[r2SCAN] Cu3BS4 (I-42m, No. 121), neutral V_Cu defect, Cu-rich limit: formation energy E_f = 1.6 eV
[r2SCAN] Mn6AlGe (P4/mmm, No. 123), neutral V_Mn defect, Mn-rich limit: formation energy E_f = 1.1 eV